{"formula": "CuAlP2S6", "sg": "R3", "xc": "r2SCAN and r2SCAN+rVV10", "refractive index for light polarized perpendicular to the c axis": 2.695, "n (E ∥ c)": 2.064}
{"formula": "gallium monoxide", "sg": "Imm2", "xc": "r2SCAN", "max. EO coefficient rij [pm/V]": 1.27, "largest EO figure of merit n³r [pm/V]": 9.53, "maximum n³r/ε with ε along the applied field [pm/V]": 1.35}